DFT results

83SiO2–17P2O5 glass (mol%) | r2SCAN (remark: a learned potential made the glass) | static dielectric constant: 4.25
amorphous Si57B43 oxynitride with 54% N | r2SCAN+rVV10 (remark: a learned potential made the glass) | density: 2.467 g/cm³ | Young's modulus: 137 GPa | mean coordination of the cations: 3.55 | mean bond length: 1.600 Å | formation energy: -1.73 eV/atom
53.7Nb2O5–31.5Bi2O3–14.8SiO2 glass (mol%) | r2SCAN+rVV10 (remark: a learned potential made the glass) | density: 5.646 g/cm³ | Young's modulus: 58.0 GPa | mean coordination of the cations: 5.44 | mean bond length: 2.070 Å | formation energy: -2.47 eV/atom
As20Sn8Te42Se30 glass | r2SCAN+rVV10 (remark: a learned potential made the glass) | density: 5.161 g/cm³ | Young's modulus: 17.5 GPa | mean coordination: 2.42 | mean bond length: 2.629 Å | formation energy: -0.00479 eV/atom